DFT results

Ge₃Si₂ (#119), neutral missing Ge atom (site 3 of 4), supercell of 30 atoms, under germanium-rich conditions by SevenNet-0 (machine-learned potential) => E_f 1.62 eV
CrCoGe (#194), As replacing Ge, 1 in every 12 substituted by r2SCAN (remark: doubtful) => substitution energy E_sub -0.07 eV
KLi₂As (#59), (010) surface plane, t_film = 9.9 Å by LDA => VBM depth below vacuum 3.15 eV
Cu₃AgHg₂Si₂S₈ (#1) by r2SCAN (remark: doubtful) => directionally averaged hole effective mass (harmonic mean) 0.588 m₀
iron trigallide (#136), Ta replacing Fe, 1 in every 8 substituted by BEEF-vdW (remark: doubtful: it includes the strain energy of another functional's geometry) => substitution energy E_sub 1.75 eV
Au₃TaSe₄ (#215) by HSE06 => calculated largest Eg near the Fermi energy 1.262 eV, calculated occupied-unoccupied gap 1.262 eV
half-Heusler GdNiBi, neutral native Ni interstitial, 24-atom supercell by PBEsol => displacement d_max of the most displaced host atom 0.049 angstrom
InAl₄Sb₅ (#82), (100) surface plane, t_film = 4.9 Å by r2SCAN => conduction band minimum below the vacuum level 4.61 eV
filled skutterudite Co₄SnSb₁₂, neutral missing Sb atom, 34-atom supercell by LDA => near-Fermi-level density of states (DOS, window half-width ≈ 0.4 eV) 0.253 states/eV per atom
MgPd14In (P4/mmm), neutral O interstitial, 32-atom cell, from the pure elements by PBEsol => E_f 0.50 eV
H4CuBO4Cl (P4/n), neutral Cl-on-Cu antisite, 44-atom cell by r²SCAN+D3(BJ) (remark: doubtful) => total magnetization of the cell 2 μB
Ni5Cu6 (C2/m) by MACE-MPA-0 (machine-learned potential) => formation energy 0.02 eV atom⁻¹
In₂GaAl₃P₆ (#156), Pb replacing In (site 1 of 2), 1 in every 6 substituted by PBEsol => substitution energy E_sub 1.56 eV
SrRu2SiP (I4mm), (100) surface, 6.2 Å film by r2SCAN => near-Fermi-level density of states (DOS, window half-width ≈ 0.2 eV) 0.665 states/eV per atom
TaNb₃N₄ (#38), neutral missing N atom (next to 4 Nb and 2 Ta), 24-atom supercell by HSE06 => calculated occupied-unoccupied gap 0.000 eV
L12 NbRu₃, Ni replacing Ru, 1 in every 24 substituted by r2SCAN => unit-cell edge length a 3.863 angstrom, ⟨dNN⟩ (dopant site, 12-fold coordination) 2.714 angstrom, ΔV_atom/V_atom -0.640 %
Ni3Cu3Al2 (R3m), neutral Al vacancy (8-fold site), 32-atom cell, from the pure elements by MS-PBEl (remark: doubtful: it includes the strain energy of another functional's geometry) => E_f 2.49 eV
RhCo₂Ni₃Al₆ (#38), neutral Al-on-Ni antisite (site 2 of 3), 24-atom supercell by r2SCAN => average outward movement of the atoms coordinating the defect site 0.095 angstrom, displacement d_max of the most displaced host atom 0.114 angstrom
YAu₃ (#59) by r2SCAN => unit-cell edge length a 5.014 angstrom, b 6.188 angstrom, lattice constant c 5.114 angstrom
ScRu₄Sn₃ (#139), (100) surface plane, t_film = 11.2 Å by SOGGA => near-Fermi-level density of states (DOS, window half-width ≈ 0.2 eV) 0.665 states/eV per atom
Ta₄WMo (#123), (110) surface plane, t_film = 4.5 Å by HSE06 (remark: doubtful: it includes the strain energy of another functional's geometry) => surface energy σ 2.91 J/m²
MnRuNiGa (F-43m), (110) surface, 4.1 Å film by PBEsol (remark: doubtful) => spin polarisation near the Fermi level 44.78 %
Y₂Sb (#139), Si replacing Sb, 1 in every 10 substituted by r2SCAN => unit-cell edge length a 4.440 angstrom, lattice constant c 16.91 angstrom, ⟨dNN⟩ (dopant site, 9-fold coordination) 3.090 angstrom, ΔV_atom/V_atom -0.918 %
rock-salt strontium polonide, (001) surface plane, t_film = 10.1 Å by HSE06 => mean NN distance 3.373 angstrom, slab thickness between the outermost nuclei 6.975 angstrom, minimum distance between any two atoms 3.321 angstrom